Calculated properties

pyrite-type CdS₂ [Pa3̄] by phonons at Γ and the response to a field (r²SCAN) -> static permittivity, as AMSET was given it 13.0, polar phonon's effective energy 25 meV
RbMoSbO₆ [Ima2] by phonons at Γ and the response to a field (r²SCAN) -> static permittivity, as AMSET was given it 18.1, polar phonon's effective energy 51 meV
CdV₂O₆ [Pbcn] by phonons at Γ and the response to a field (r²SCAN) -> static permittivity, as AMSET was given it 23.2, polar phonon's effective energy 63 meV
NaBeSb [P6₃/mmc], temperature: 900, bands: hse06, carriers: holes, doping: 19 by phonons at Γ and the response to a field (r²SCAN+rVV10) -> static permittivity, as AMSET was given it 12.4, polar phonon's effective energy 24 meV
YVO₄ [I4₁/amd] by phonons at Γ and the response to a field (r²SCAN) -> static permittivity, as AMSET was given it 11.2, polar phonon's effective energy 62 meV
Na₃Cd₂Cl₇ [Cmc2₁] by phonons at Γ and the response to a field (r²SCAN) -> static permittivity, as AMSET was given it 9.8, polar phonon's effective energy 22 meV
Mg₂HgS₃ [Cmc2₁], temperature: 600, bands: hse06, carriers: electrons, doping: 19 by phonons at Γ and the response to a field (r²SCAN+rVV10) -> static permittivity, as AMSET was given it 9.0, polar phonon's effective energy 30 meV
Ba3BiN [P63/mmc] by phonons at Γ and the response to a field (r²SCAN) -> static permittivity, as AMSET was given it 34.5, polar phonon's effective energy 20 meV
Au₄SnO₄ [P4₂/n] by phonons at Γ and the response to a field (r²SCAN) -> static permittivity, as AMSET was given it 10.4, polar phonon's effective energy 25 meV
Ag2GaBSe4 [I-4] by phonons at Γ and the response to a field (r²SCAN) -> static permittivity, as AMSET was given it 10.7, polar phonon's effective energy 22 meV
LiCuIn₂Te₄ [I4̄] by phonons at Γ and the response to a field (r²SCAN+rVV10) -> static permittivity, as AMSET was given it 11.1, polar phonon's effective energy 20 meV
Cu₂In₂SiS₆ [C2], temperature: 600, bands: hse06, carriers: holes, doping: 19 by phonons at Γ and the response to a field (r²SCAN) -> static permittivity, as AMSET was given it 9.7, polar phonon's effective energy 30 meV
KZn4P3 [R-3m] by phonons at Γ and the response to a field (r²SCAN+rVV10) -> static permittivity, as AMSET was given it 23.1, polar phonon's effective energy 24 meV
Bi₂OS₂ [P4/nmm], temperature: 300, carriers: electrons, doping: 19 by phonons at Γ and the response to a field (r²SCAN+rVV10) -> static permittivity, as AMSET was given it 135.9, polar phonon's effective energy 31 meV
CuTaO₃ [C2/m], temperature: 300, bands: hse06, carriers: electrons, doping: 19 by phonons at Γ and the response to a field (r²SCAN+U) -> static permittivity, as AMSET was given it 12.4, polar phonon's effective energy 66 meV
Zn₃Mo₂O₉ [P2₁/m] by phonons at Γ and the response to a field (r²SCAN+U) -> static permittivity, as AMSET was given it 8.9, polar phonon's effective energy 46 meV